Calculated properties

a-Si3N4 with an areal density of 4.3 per nm² for NH2 and 4.3 per nm² for NH, bis(N,N'-diisopropylacetamidinato)cobalt adsorbed, 2.33 nm² cell, gas at 10 Pa
functional: transition-state theory on rev-vdW-DF2//r2SCAN+rVV10
remark: not checked against measurements; one patch of a glass that a learned potential made; the slab has a lower form
log₁₀ of the equilibrium fractional surface coverage of the undissociated molecule at 250 °C, reactions excluded: -5.5

bare TiN(100), Mo(CO)6 adsorbed on a full inhibitor layer of butanethiol (bound by BuSH → C4H9S* + ½ H2; 5.6 per nm²), 1.78 nm² cell, gas at 10 Pa
functional: transition-state theory on rev-vdW-DF2//r2SCAN+rVV10
remark: not checked against measurements; its electronic state is in doubt; the reference layer relaxed to a lower form; with estimated vibrations
log₁₀ of the equilibrium fractional surface coverage of the undissociated molecule at 250 °C, reactions excluded: -11.0